DFT results

first transition state in the aqueous cleavage of the In-O bond of In(OH)2(H2O)-OSn(OH)3 (a cluster model of an oxide of In, Ga, Zn or Sn, such as IGZO or ITO) by oxalic acid, 3 further explicit waters, etchant at 1 mol/L, a path on which the metal first binds the new group; at this point: In-O forms by ωB97M-V/SMD//B3LYP-D4 → Wiberg bond index (WBI) for the incipient In–O bond 0.09
second transition structure in the aqueous cleavage of the In-O bond of In(OH)2(H2O)-OIn(OH)2(H2O) (a cluster model of In2O3) by HF2⁻ in the presence of NH4⁺, 3 further explicit waters, etchant at 1 mol/L, its parts already together, a path on which the metal first binds the new group; at this point: In-F forms by ωB97M-V/SMD//B3LYP-D4 → In–O(leaving group) Wiberg bond index 0.40, central In atomic charge (IAO) 1.57 e, IAO charge q(O) of the leaving atom -0.91 e, Wiberg bond index (WBI) for the incipient In–F bond 0.14